Simulation summary

r2SCAN gives Br2 I1 Sc1 in No. 194 (on the lattice of TlBr2I) a lowest zone-center optical phonon frequency (negative if imaginary) of -140.4 cm^-1.
HSE06 predicts that Ag1 La2 Mg1 in No. 38 (on the lattice of Sr2AgMg) has a lowest zone-center optical phonon frequency (negative if imaginary) of 42.19 cm^-1.
HISS predicts that D022 VAl3 in I4/mmm has a lowest zone-center optical phonon frequency (negative if imaginary) of 235.4 cm^-1.
r2SCAN gives Al2 As4 B1 Ga1 in No. 156 a lowest zone-center optical phonon frequency (negative if imaginary) of 57.80 cm^-1, a mean phonon thermal conductivity κph at a temperature of 300 K of 21.01 W m-1 K-1, a lattice thermal conductivity perpendicular to the c axis at 300 K of 22.77 W m-1 K-1, a lattice thermal conductivity in the c direction at 300 K of 17.49 W m-1 K-1 and a mean κ_lat of the monoisotopic crystal at T = 300 K of 21.23 W m-1 K-1.
r2SCAN gives ordered GeS0.25Se0.75 in No. 47 a lowest zone-center optical phonon frequency (negative if imaginary) of -143.2 cm^-1.
r2SCAN predicts that Na3 S2 Se2 Ta1 in No. 42 has a lowest zone-center optical phonon frequency (negative if imaginary) of 44.23 cm^-1, a direction-averaged optical dielectric constant of 4.657 and an orientationally averaged refractive index in the long-wavelength limit of 2.158.
PBEsol gives Al1 As4 B1 Ga2 in No. 156 a lowest zone-center optical phonon frequency (negative if imaginary) of 49.58 cm^-1.
PET-OMAD-S (machine-learned potential) gives C1 Mo1 N1 Nb1 in No. 160 (at 5 GPa) a lowest zone-center optical phonon frequency (negative if imaginary) of 180.2 cm^-1.
PBEsol gives P1 Se1 V1 in No. 71 (on the lattice of NbPSe) a lowest zone-center optical phonon frequency (negative if imaginary) of 125.5 cm^-1.
LDA predicts that Ti2SnN in R-3m has a lowest zone-center optical phonon frequency (negative if imaginary) of 103.2 cm^-1.
PET-OMat-S (machine-learned potential) predicts that Pt4Mg3In5 in P-43m has a lowest zone-center optical phonon frequency (negative if imaginary) of 61.62 cm^-1.
r2SCAN predicts that Ru1 Sn2 in No. 140 (-1% biaxial strain in the (110) plane) has a lowest zone-center optical phonon frequency (negative if imaginary) of 69.43 cm^-1.
HSE06 gives Al1 Cu4 Mg1 in No. 216 a lowest zone-center optical phonon frequency (negative if imaginary) of 63.87 cm^-1.
r2SCAN predicts that MgYScHfO6 in R3 has a lowest zone-center optical phonon frequency (negative if imaginary) of 147.8 cm^-1, a direction-averaged optical dielectric constant of 3.974, an orientationally averaged refractive index in the long-wavelength limit of 1.994 and a birefringence Δn (ne − no) of -0.041.
HSE06+D3 predicts that rhombohedral Bi2Te3 has a lowest zone-center optical phonon frequency (negative if imaginary) of 37.70 cm^-1.
BEEF-vdW predicts that Au2 Pd1 Zn1 in No. 119 has a lowest zone-center optical phonon frequency (negative if imaginary) of 84.36 cm^-1.